- I-precovered Mo(321) (5.4 I per nm²) with adsorbed HI, surface cell area 1.11 nm²: rev-vdW-DF2 (remark: this method missed its lab check on clean surfaces) adsorption energy ΔE_ads (exothermic negative) -0.26 eV
- HCl on the (101) face of Al/Cu-terminated θ-CuAl2: RPBE//rev-vdW-DF2 (remark: the same calculation in rev-vdW-DF2 missed its lab check) adsorption energy ΔE_ads (exothermic negative) 0.02 eV
- SiH2(NHtBu)2 adsorbed on hydroxylated wurtzite ZnO(0001), with 5.6 bridging OH per nm², molecular adsorbate, areal density 0.69 nm⁻²: RPBE-D3//r²SCAN+rVV10 (remark: not checked against measurements; the slab has an unscreened polarization field; a bond of the surface opens) adsorbate binding energy Eb (more negative = stronger binding) -2.46 eV
- MoCl5 adsorbed on the clean Al(111) surface, molecular adsorbate, areal density 0.91 nm⁻²: vdW-DF2 (remark: the same calculation in r2SCAN+rVV10 missed its lab check; the slab relaxes otherwise than in r2SCAN+rVV10) adsorbate binding energy Eb (more negative = stronger binding) -3.67 eV
- Ru(acac)2(CO)2 adsorbed on Al-terminated RuAl(100) precovered with 14.9 Al per nm², 1.61 nm² cell, acac: acetylacetonate: optB88-vdW//rev-vdW-DF2 (remark: the same calculation in rev-vdW-DF2 missed its lab check on clean surfaces; the program warned about an electronic state; an adsorbed state may be short-lived; the layer is metastable) adsorption energy ΔE_ads (exothermic negative) -1.79 eV
- SiH3Cl adsorbate on a NiSi(111) slab with Ni/Si termination and 1.9 preadsorbed C5H5 per nm², surface cell area 1.54 nm²: r²SCAN+rVV10//rev-vdW-DF2 (remark: the same calculation in rev-vdW-DF2 missed its lab check on clean surfaces; an adsorbed state may be short-lived) adsorption energy ΔE_ads (exothermic negative) -0.63 eV
- WOCl3/WSi2(112) adsorption system (tetragonal phase, Si-terminated, 14.5 Si/nm² preadsorbed), surface cell area 1.24 nm²: r²SCAN+rVV10//rev-vdW-DF2 (remark: the same calculation in rev-vdW-DF2 missed its lab check on clean surfaces; the surface itself rearranges; the layer rearranges into a lower form than its reference; the search may have missed a lower arrangement of the layer) adsorption energy ΔE_ads (exothermic negative) -2.84 eV
- CH3OH(ads) on CO-precovered Ru(0001) with a CO areal density of 9.8 × 10^14 cm⁻², surface cell area 1.02 nm²: rev-vdW-DF2 (remark: this method missed its lab check on clean surfaces) adsorption energy ΔE_ads (exothermic negative) -1.06 eV, adsorption energy difference from the bare surface (positive if weaker) -0.30 eV
- atomic Cl adsorbed on Si-terminated NiSi2(111) precovered with 5.2 CH3 per nm², 1.15 nm² cell: RPBE//rev-vdW-DF2 (remark: the same calculation in rev-vdW-DF2 missed its lab check on clean surfaces) adsorption energy ΔE_ads (exothermic negative) -3.05 eV, adsorption energy difference from the bare surface (positive if weaker) 0.16 eV
- HCl adsorbed on Al/Ni-terminated NiAl(110) precovered with 12.8 H per nm², 0.94 nm² cell: optB88-vdW//rev-vdW-DF2 (remark: the same calculation in rev-vdW-DF2 missed its lab check on clean surfaces) adsorption energy ΔE_ads (exothermic negative) -0.26 eV, adsorption energy difference from the bare surface (positive if weaker) 0.01 eV
- SiH3CH3 adsorbed on the Si-terminated NbSi2(10-12) surface pre-covered by 5.2 I nm⁻², surface cell area 1.53 nm²: rev-vdW-DF2 (remark: this method missed its lab check on clean surfaces; the surface itself rearranges; an adsorbed state may be short-lived) adsorption energy ΔE_ads (exothermic negative) -0.42 eV
- HCOOH adsorbed on bare In0.5Ga0.5As(110), coverage 0.69 per nm², intact: RPBE-D3//r²SCAN+rVV10 (remark: the same calculation in r2SCAN+rVV10 missed its lab check; the alloy is an ordered stand-in) adsorbate binding energy Eb (more negative = stronger binding) -0.55 eV
- IrF6 adsorbed on Si-terminated IrSi(011) (axes b < a < c) carrying 10.2 preadsorbed H per nm², surface cell area 1.57 nm²: r²SCAN+rVV10//rev-vdW-DF2 (remark: the same calculation in rev-vdW-DF2 missed its lab check on clean surfaces) adsorption energy ΔE_ads (exothermic negative) -4.57 eV
- Zr(CH3O)(MeCp)2(CH3) adsorbed on Si-terminated ZrSi2(021) (axes c < a < b): optB88-vdW//rev-vdW-DF2 (remark: the same calculation in rev-vdW-DF2 missed its lab check) adsorption energy ΔE_ads (exothermic negative) -1.50 eV, energy of formation from Zr(s), CH4(g), H2O(g) and H2(g) 9.41 eV
- Si(OEt)4 adsorbed on fluorinated bixbyite Y2O3(111), with 3.1 bridging F per nm², molecular adsorbate, areal density 0.52 nm⁻²: HSE06-D3//r²SCAN+rVV10 (remark: not checked against measurements) adsorbate binding energy Eb (more negative = stronger binding) -2.77 eV
- SiCl4 adsorbed on Si-terminated C54-TiSi2(111) precovered with 3.3 (Cp) per nm², surface cell area 1.82 nm²: r²SCAN+rVV10//rev-vdW-DF2 (remark: the same calculation in rev-vdW-DF2 missed its lab check on clean surfaces) adsorption energy ΔE_ads (exothermic negative) -0.44 eV
- Si2H6 adsorbed on Si-terminated PtSi(011) (axes b < a < c) carrying 6.3 preadsorbed Cl per nm², surface cell area 1.58 nm²: optB88-vdW//rev-vdW-DF2 (remark: the same calculation in rev-vdW-DF2 missed its lab check on clean surfaces) adsorption energy ΔE_ads (exothermic negative) -0.39 eV, adsorption energy difference from the bare surface (positive if weaker) 0.05 eV
- Si2Cl6 adsorbed on the Si-terminated Mo3Si(110) surface pre-covered by 5.9 Br nm⁻², surface cell area 1.35 nm²: optB88-vdW//rev-vdW-DF2 (remark: the same calculation in rev-vdW-DF2 missed its lab check on clean surfaces) adsorption energy ΔE_ads (exothermic negative) -0.59 eV
- Si2H6 adsorbate on the CoSi(100) slab with mixed Co–Si termination and a pre-existing adlayer of 3.4 CO units per nm², surface cell area 1.17 nm²: rev-vdW-DF2 (remark: this method missed its lab check on clean surfaces; it may split as it lands) adsorption energy ΔE_ads (exothermic negative) -2.31 eV
- XeF2 on the aminated (001) surface of monoclinic HfO2, carrying 3.8 bridging NH2 and 3.8 bridging OH groups per nm², molecular adsorbate, areal density 0.95 nm⁻²: HSE06-D3//r²SCAN+rVV10 (remark: not checked against measurements; the surface is metastable, as it has a lower form; at best metastable, as a reacted form is lower in r2SCAN+rVV10) adsorbate binding energy Eb (more negative = stronger binding) -0.56 eV
- SiMe3(NMe2) adsorbed on β-Si3N4(0001) with 6.0 Cl and 6.0 NH per nm², molecular adsorbate, areal density 0.67 nm⁻²: RPBE-D3//r²SCAN+rVV10 (remark: not checked against measurements) adsorbate binding energy Eb (more negative = stronger binding) -0.41 eV
- (CH3)3CNH2(ads) on PF3-precovered Ir(111) with a PF3 areal density of 2.9 × 10^14 cm⁻², surface cell area 1.03 nm²: r²SCAN+rVV10//rev-vdW-DF2 (remark: the same calculation in rev-vdW-DF2 missed its lab check on clean surfaces) adsorption energy ΔE_ads (exothermic negative) -1.91 eV, adsorption energy difference from the bare surface (positive if weaker) -0.08 eV
- NO adsorbed on bare GaAs(110), coverage 0.74 per nm², intact: RPBE-D3//r²SCAN+rVV10 (remark: the same calculation in r2SCAN+rVV10 missed its lab check) adsorbate binding energy Eb (more negative = stronger binding) -0.41 eV
- WCl5 on an initially clean (100) surface of Si0.5Ge0.5 with tilted (buckled) dimers in a p(2×2) arrangement, molecular adsorbate, areal density 0.82 nm⁻²: ωB97M-V//r²SCAN+rVV10 (remark: the same calculation in r2SCAN+rVV10 missed its lab check; distant slab atoms move, so it may depend on the cell's size; one random arrangement of the alloy; at best metastable, as a reacted form is lower in r2SCAN+rVV10) adsorbate binding energy Eb (more negative = stronger binding) -2.94 eV